DFT results

r2SCAN+rVV10 run on monoclinic MoTiSSe3 in Pm, no. 6 finished: average distance from the Mo site to its 6 nearest neighbors = 2.530 Å
r2SCAN+rVV10 run on HfMoPtS6 in Cm finished: average distance from the Mo site to its 6 nearest neighbors = 2.432 Å
r2SCAN+rVV10 run on monoclinic MoZrVTe6 in Cm, no. 8 finished: average distance from the Mo site to its 6 nearest neighbors = 2.798 Å